With HSE06, we obtain for CrOs3 (Pmmn) a DOS within ~0.2 eV of E_F of 0.598 states/eV per atom, a modulus of rigidity (Hill average) of 226.9 GPa, an isotropic Young's modulus in the Voigt–Reuss–Hill (VRH) scheme of 575.3 GPa, a Voigt-Reuss-Hill Poisson ratio ν_VRH of 0.268, a polycrystalline longitudinal elastic wave velocity v_l of 6.046 km/s and a shear sound speed (polycrystalline) of 3.405 km/s. With HISS, we obtain for PuMn2 (Fd-3m) a DOS within ~0.2 eV of E_F of 1.015 states/eV per atom. Calculations on Ta3V2Ni (Cmmm) with SCAN+rVV10 yield a DOS within ~0.2 eV of E_F of 1.107 states/eV per atom. Calculations on NbCr6Mo (P4/mmm) (+3.38% shear, axes [100] and [001]) with PBEsol yield a DOS within ~0.2 eV of E_F of 0.556 states/eV per atom, a strain-induced change in total energy of 4.172 meV/atom and a shearing stress (τ) of 3.128 GPa. With PBEsol, we obtain for MgIn2SnN4 (Pmm2) a DOS within ~0.2 eV of E_F of 0.036 states/eV per atom. With rMS-RPBEl, we obtain for Tl4RuO4 (C2/m) a DOS within ~0.2 eV of E_F of 0.257 states/eV per atom, a DOS spin polarization near E_F of 97.44 % and a maximum local spin moment of 1.521 μ_B. With SCAN+rVV10, we obtain for VSTe (I2_12_12_1) a DOS within ~0.2 eV of E_F of 0.505 states/eV per atom, a DOS spin polarization near E_F of 99.98 % and a maximum local spin moment of 1.556 μ_B. Calculations on BeSe2 (C2/m) (at 2 gigapascals) with HSE06 (remark: doubtful) yield a DOS within ~0.2 eV of E_F of 0.066 states/eV per atom and a relative enthalpy ΔH vs. the Pnnm polymorph of 98.71 meV/atom. With HISS, we obtain for Ag7Cu (Cmmm) a DOS within ~0.2 eV of E_F of 0.212 states/eV per atom. Calculations on Y6NiGe2 (P-62m) (+2% (10-10) biaxial strain, out-of-plane dimension fixed) with LDA yield a DOS within ~0.2 eV of E_F of 1.450 states/eV per atom. With SCAN, we obtain for body-centered cubic Sn (at 4.5 gigapascals) a DOS within ~0.2 eV of E_F of 0.507 states/eV per atom and a mean Fermi speed of 16.54 10⁵ m/s. Calculations on MoB (I41/amd) (+3% uniaxial strain along [001]) with PBEsol yield a DOS within ~0.2 eV of E_F of 0.346 states/eV per atom, a strain-induced change in total energy of 12.82 meV/atom and a uniaxial stress σ (positive in tension) of 12.99 GPa.